Compound & Symmetry & Case & Method & Result \\
\hline
Ba3AgAu3In2 & Cm & - & DFT (r2SCAN) & atomic volume 29.6 Å^3/atom \\
Ti5In11 & P4mm & Ge_In (site 6 of 7), 1 in 22 & DFT (r2SCAN) & density of electronic states g(E) within roughly 0.4 eV on either side of the Fermi level 0.502 states/eV per atom \\
CsHg2GaTe4 & I222 & (001) surface, 14.1 Å film & HSEsol & calculated band gap 2.17 eV \\
Ga3N2P & Cm & - & r2SCAN0 & calculated largest energy gap near the Fermi level 2.011 eV; calculated energy of the lowest unoccupied state relative to the highest occupied state 2.011 eV \\